- amorphous InGaZnO4 (cooled at 3 K/ps), O atom (bonded to 1 In, 2 Ga and 1 Zn at 1.92 to 2.25 Å), defect-free, quenched sample 8: HSE06 on r²SCAN geometries (remark: such values missed their lab check; a learned potential made the glass) quadrupole coupling C_Q of ¹⁷O -1.73 MHz